First-principles data

Compound  Space group  System  Theory  Remark  Result
chalcopyrite CuGaS₂  -  lead on the copper site, 1 in every 8 substituted  PET-OMAD-S (machine-learned potential)  -  substitutional energy 2.0 eV
InGaP2  Pmn21  (100) surface, 6.1 Å film  DFT-PBE  -  average nearest-neighbor distance ⟨dNN⟩ 2.405 Å; film thickness measured between the outermost atomic centers 4.595 Å; shortest interatomic contact 2.328 Å
In2Al2N3P  Cm  O substituting for N (next to 2 Al), 1 in 12  DFT-PBE  doubtful: it includes the strain energy of another functional's geometry  substitutional energy -2.1 eV
Al₂GaP₂As  #44  (010) surface, film thickness 11.7 Å  HSE06@PBE  -  theoretical minimum direct band gap 2.320 eV
HfTaSe₄  -  chlorine on the selenium site (next to 1 Hf and 2 Ta) in a sheet, doped with 4.17% chlorine, biaxially strained in-plane by -3%  DFT-PBE  -  electronic density of states near the Fermi level (within about 0.4 eV) 0.291 states/eV per atom
beta-Pd₂As  -  (101̄0) surface, film thickness 17.3 Å  DFT-r2SCAN  -  electronic density of states near the Fermi level (within about 0.2 eV) 0.445 states/eV per atom
In₂GaAs₂Sb  #156  neutral vacancy on the indium sublattice (next to 3 As and 1 Sb), supercell size: 24 atoms, reference: pure elements  DFT-PBEsol  -  E_f 2.5 eV
Cu₂CdSiSe₄  #82  thallium on the cadmium site, 1 in every 4 substituted  DFT-PBEsol  -  theoretical E_gap (HOMO-LUMO) 0.000 eV
zabuyelite (Li₂CO₃)  #15  (001) surface, film thickness 8.7 Å  DFT-PBEsol  -  IP 6.2 eV
La₂PbS₄  #122  -  DFT-PBE  -  unit-cell parameter a 8.834 Å; c 8.775 Å
SnF₄  #139  indium on the tin site, 1 in every 5 substituted  r2SCAN+D3(BJ)  -  net spin magnetic moment per cell 1 Bohr magnetons; largest local spin magnetic moment μ_spin 0.289 Bohr magnetons
AgP₂BiSe₆  -  atomically thin sheet  DFT-PBE  -  unit-cell parameter a 6.748 Å; distance between the outermost atomic planes 3.585 Å